DFT results

According to PBE, LaTiAl$_{2}$O$_{6}$ (space group P$\bar{3}$m1, No. 164) has a magnetization M of 0.1 μB/atom.

According to PBEsol, TiPtSi (space group Pnma, No. 62) has a minimum optical phonon frequency ω$_{min}$ at the Γ point (imaginary modes negative) of 77.44 1/cm.